Simulation summary

Li<sub>3</sub>MnPu<sub>2</sub>S<sub>6</sub> [C2/m, No. 12]
functional: r²SCAN
E<sub>form</sub>: -1.66 eV per atom